According to DFT (LDA), Hf₃Pd₃CuAu₂In₃ (Imm2) (remark: doubtful: it includes the strain energy of another functional's geometry) has an E_form of -0.55 eV per atom.
According to DFT-HSE06, BaTiAs2O8 (C2/m) has a calculated Eg (direct) of 4.375 eV.